We ran rev-vdW-DF2 on the reaction Ru(acac)2(CO)2(g) + 25/2 O2(g) → Ru(s) + 12 CO2(g) + 7 H2O(g) (acac: acetylacetonate) (remark: this method missed its lab check, putting depositions too far uphill) and found that its reaction energy without zero-point or thermal corrections is -51.24 eV, its ΔG at 200 °C with each gas at 1 bar is -54.41 eV, its ΔG at 300 °C with each gas at 1 bar is -55.10 eV and its ΔG at 400 °C with each gas at 1 bar is -55.79 eV.

We ran HISS on a gold atom occupying a hafnium lattice site in monoclinic HfO<sub>2</sub> (space group P2<sub>1</sub>/c) (spin-polarized, total moment 0 μB at charge state -1 and 1 μB at charge state -2) (remark: the host also self-traps holes; such values missed their lab check) and found that its PL FWHM (0 K, hole capture, initial charge -2) is 0.59 eV.

When the metal-to-metal interface of fcc Cu(111) with an interfacial N dose of 7.5 × 10¹⁴ at/cm² (from the lower lead upward, close-packed rows aligned, the leads mutually twinned) is calculated with r2SCAN meta-GGA (remark: this method missed its lab check; an idealized interface; the parted faces rebuild; a lower structure may exist), the W<sub>sep</sub>,min is 2.31 J/m^2.

We ran HSE06 on r2SCAN+rVV10 geometries on polar orthorhombic (Pca21) HfO<sub>2</sub> with Ce on 6.25% of the cation sites (ε = -2% (biaxial), (111) film, Hf<sub>30</sub>Ce<sub>2</sub>O<sub>64</sub> SQS supercell, uniform P reversal, oxygen moving across the cation planes via a Pbcm structure) and found that its theoretical electronic band gap (at the transition state) is 4.00 eV.

We ran HSE06 ΔSCF on r2SCAN geometries on a Zn atom (neighbours O at 1.90, 2.11, 2.12, 2.14 and 2.18 Å; nearest metal Ga at 2.82 Å) in glassy InGaZnO<sub>4</sub> (defect-free quenched configuration #2) (remark: not checked against measurements; a learned potential made the glass) and found that its zinc 2p core-level binding energy minus its mean value in the film without defects is 0.00 eV.

When the aqueous equilibrium [In(H2O)6]³⁺ + H2P2O7²⁻ ⇌ [In(H2P2O7)(H2O)5]⁺ + H2O (ligand, in any protonation state: pyrophosphate) is calculated with ωB97M-V/SMD//B3LYP-D4 with no outer waters (remark: this method missed its lab check; the method's mean absolute error on like measurements is 8.1 log units), the log10 of the stability constant at 25 °C is 17.3 and the Δ<sub>r</sub>G⦵(25 °C) is -98.8 kJ/mol.

We ran HSE06 on r2SCAN geometries on an O atom (bonded to 1 In and 3 Zn; 3.35 Å from the defect) at an O vacancy (charge +2; the missing O was bonded to 4 Zn; nearest metals Zn at 1.9 Å, Zn at 2.3 Å, Zn at 2.3 Å, Zn at 2.6 Å and Zn at 3.1 Å) in amorphous In-Zn mixed oxide with a molar In-to-Zn ratio of 1:5 (remark: such values missed their lab check; a learned potential made the glass) and found that its ¹⁷O quadrupole coupling constant (C_Q) is 2.26 MHz.

We ran HSE06 hybrid DFT on the gold-nitrogen pair (Au<sub>Si</sub>–N<sub>Si</sub>) in diamond cubic Si (space group Fd-3m) (charge +1, spin 1/2, about C1 symmetry, nucleus: Si with 3 Si at 2.32 to 2.37 Å and 1 Au at 2.42 Å, 4.07 Å from the atom with the most spin) (remark: the isotropic part lacks core polarization) and found that its eigenvalue of A(²⁹Si) closest to zero is -30.3 MHz, its ²⁹Si A-tensor principal component of second-largest magnitude is -32.2 MHz and its ²⁹Si HF tensor principal value A<sub>ii</sub> (largest in magnitude) is -97.0 MHz.

When the exchange reaction Ga(CH<sub>3</sub>)<sub>3</sub>(g) + AlI<sub>3</sub>(g) → Ga(CH<sub>3</sub>)<sub>2</sub>I(g) + Al(CH<sub>3</sub>)I<sub>2</sub>(g) is calculated with ωB97X-D3(BJ), the d(Ga-C) for the reacting bond of reactant 1 is 1.97 Å, the Mayer bond order of the reacting Ga-C bond in the first reactant is 1.03, the Ga Hirshfeld charge (first reactant) is 0.52 e, the length of the aluminum–iodine bond that reacts in the second reactant is 2.43 Å, the BO_Mayer(Al–I) of the reacting bond in reactant 2 is 1.29 and the Hirshfeld charge on Al in the second reactant is 0.35 e.

We ran r2SCAN+rVV10 on the reaction BuSH → SBu* + H* (by S-H scission, opening one of the surface's Si-O bonds; BuSH = butanethiol) on a-SiO<sub>2</sub> (4.1 Si-CH<sub>3</sub>/nm²) (1.45 nm² periodic slab model) (remark: one patch of a glass that a learned potential made; the slab may have a lower form) and found that its Bader net atomic charge of the reacting Si at the saddle point is 3.25 e, its Bader net atomic charge of the reacting O at the saddle point is -1.57 e, its Bader net atomic charge of the reacting S at the saddle point is -0.54 e and its Bader net atomic charge of the reacting H at the saddle point is 0.46 e.

When an isolated pair of neutral Ar and Lu atoms (lowest electronic state found, classical scattering by the repulsive part of the potential, by centre-of-mass energy) is calculated with scalar-relativistic r2SCAN (remark: not checked against measurements), the diffusion cross section at 100 eV is 4.29 Å², the diffusion cross section at 300 eV is 2.58 Å², the diffusion cross section at 1000 eV is 1.36 Å² and the diffusion cross section at 3000 eV is 0.706 Å².

When the surface reaction CH<sub>3</sub>CH(CH<sub>3</sub>)NCH(ads) + O(ads) → CH<sub>3</sub>CH(CH<sub>3</sub>)NC(ads) + OH(ads) on Ni(111) is calculated with harmonic transition-state theory on rev-vdW-DF2 (remark: this method missed its lab check on barriers), the base-10 logarithm of the per-site forward rate constant in s⁻¹ at 200 °C and unit coverages is 1.1, the base-10 logarithm of the per-site forward rate constant in s⁻¹ at 300 °C and unit coverages is 3.4, the base-10 logarithm of the per-site forward rate constant in s⁻¹ at 400 °C and unit coverages is 5.0 and the 300 °C reverse rate constant per site at unit coverages, log10(k/s⁻¹) is 2.2.

When the β-Si<sub>3</sub>N<sub>4</sub> (10-10) facet modified from the bare state by swapping out 2 N for 3 O at a coverage of 6.0 swaps per nm² (in-plane supercell area: 1.32 nm2) is calculated with r2SCAN+rVV10 (remark: from a provisional projection; the slab may be too thin), the ⟨ICOHP⟩ of O–Si bonds for an added O atom bound to 2 Si with at least one of them over 0.6 Å higher than itself is -8.93 eV and the bond order (ICOBI) averaged over the bonds from added O to its Si neighbours (2 bonded, one or more over 0.6 Å higher than the O) is 0.74.

When an O atom (bonded to 1 In and 2 Ga; 3.08 Å from the defect) at interstitial H (charge +1; as a hydroxyl; nearest metals Ga at 2.4 Å, Zn at 2.8 Å, In at 2.8 Å, In at 3.4 Å and In at 3.5 Å) in amorphous In-Ga-Zn oxide (In:Ga:Zn = 2:3:1) is calculated with r2SCAN meta-GGA (remark: not checked against measurements; a learned potential made the glass; without the cell's charged background, about 0.2 eV higher per unit of positive charge; with the core hole its sign may differ), the initial-state O 1s core-level binding energy shift relative to the O average in the defect-free film is 0.12 eV and the defect-induced initial-state shift in the O 1s binding energy of the same atom is 0.09 eV.

We ran r2SCAN+rVV10//rev-vdW-DF2 on CH<sub>3</sub>C(CH<sub>2</sub>)OH/Mo(110) (remark: the same calculation in rev-vdW-DF2 missed its lab check on binding energies) and found that its harmonic free energy of adsorption at 10 Pa and 200 °C is -0.80 eV, its harmonic free energy of adsorption at 10 Pa and 300 °C is -0.51 eV and its harmonic free energy of adsorption at 10 Pa and 400 °C is -0.23 eV.

When the reaction AlFI2* → AlFI* + I* on Al/Rh-terminated RhAl(110) is calculated with harmonic transition-state theory on RPBE//rev-vdW-DF2 (remark: a bond is so stretched that an adsorbate may be little more than its pieces), the base-10 logarithm of the forward reaction rate constant in s⁻¹ at 200 °C is 11.2, the base-10 logarithm of the forward reaction rate constant in s⁻¹ at 300 °C is 11.4 and the base-10 logarithm of the forward reaction rate constant in s⁻¹ at 400 °C is 11.6.

When adsorbed CH<sub>3</sub>O on Si-terminated PtSi(011), with lattice axes ordered b < a < c (periodic surface cell of 1.58 square nanometres) is calculated with rev-vdW-DF2 (remark: not checked against measurements; the surface itself rearranges), the mean formation energy per adsorbate at 5.7 per nm², referenced to CH<sub>4</sub>(g), H<sub>2</sub>O(g) and H<sub>2</sub>(g) is -0.37 eV and the mean formation energy per adsorbate at 6.3 per nm², referenced to CH<sub>4</sub>(g), H<sub>2</sub>O(g) and H<sub>2</sub>(g) is -0.24 eV.

When the unimolecular decomposition of CoCl<sub>2</sub>(g) to CoCl(g) and Cl(g) is calculated with B2GP-PLYP-D3(BJ)//ωB97X-D3(BJ) (remark: not checked against measurements; spin-contaminated; an electronic state is unsure), the bond dissociation energy (BDE) at 0 K is 4.59 eV.

When 2H-MoTe<sub>2</sub>:Nb (P63/mmc, 12.5% Mo-site substitution, [Nb] = 1.6×10²¹ cm⁻³) (bulk layered compound, periodic impurities in the neutral charge state, lattice vectors from r2SCAN+rVV10 before doping, SOC off) is calculated with TASK on r2SCAN+rVV10 geometries (remark: the same calculation in HSE06 missed its lab check), the optical mass for E ∥ c in the rigid-band model of the undoped crystal at matched hole density is 2.56 m_0 and the rigid-band basal-plane (⊥ c) hole optical mass of the dopant-free host at the same carrier concentration is 1.01 m_0.

When the bcc Mo(110) / one sheet of h-BN / bcc Mo(110) junction (listed from the bottom up, matched at 7:9:7 surface cells, strained by up to 1.3%, each crystal's close-packed rows turned from the last one's by 6° then 6°, taking the sheet's zigzag rows) is calculated with LAK + Landauer transport (remark: the same calculation in r2SCAN missed its lab check on sharp joins of pure metals; an idealized interface; a layer is distorted or partly rebuilt), the specific resistance is 5.88 fΩ m², the mean reflection coefficient for electrons is 86.9 % and the area-normalised Landauer conductance, G/A is 0.1477 ×10¹⁵ S/m².

When a Si atom (bonded to 4 O at 1.60 to 1.65 Å; 5.8 Å into the amorphous SiO2 from the interface) in a stack of nitrided SiO2 on Si(001) is calculated with PBEsol ΔSCF on HSE06 geometries (remark: atoms' shifts narrowly missed their lab check; one small model of the interface; the frozen core made Si's shifts 12% too large in test molecules; includes this model's interface dipole), the Si 2p chemical shift from the average binding energy in the bulk-like region of the elemental Si is 3.96 eV, the initial-state ΔBE(Si 2p) vs. mean line in the Si interior is 1.65 eV and the final-state screening component of the Si 2p XPS shift from the mean line in the bulk-like region of the Si is 2.31 eV.

When the MnP-type PtSi(010) / 7 atomic planes of N-terminated rock-salt TiN(111) / MnP-type PtSi(010) junction (listed from the bottom up, matched at 3:13:3 surface cells, strained by up to 2.8%, each crystal's close-packed rows turned from the last one's by 1° then 1°) is calculated with r2SCAN meta-GGA (remark: this method missed its lab check; an idealized interface; a lower structure may exist), the work of adhesion at the upper TiN/PtSi interface is 2.20 J/m^2.

When the surface reaction CH<sub>3</sub>C(O)CHCHCHCH(ads) + O(ads) → CH<sub>2</sub>C(O)CHCHCHCH(ads) + OH(ads) on Rh(111) is calculated with r2SCAN+rVV10//rev-vdW-DF2 (remark: not checked against measurements; the slab's lower magnetic state isn't used), the ΔE of reaction with adsorbates at infinite separation is -0.05 eV.

When the reaction Hhfac → hfac* + H* (by O-H scission, with the H going to the surface's N; Hhfac = hexafluoroacetylacetone (enol)) on bare TiN(100) slab (1.16 nm² periodic slab model) is calculated with optB88-vdW//r2SCAN+rVV10 (remark: not checked against measurements), the ΔE<sub>r</sub> for forming the adsorbed products from the non-interacting reactants is -2.57 eV.